| Formula | Symmetry | Functional | Volume [Å^3/atom] |
|---|---|---|---|
| V3Mn | Cmmm | PBE | 12.6 |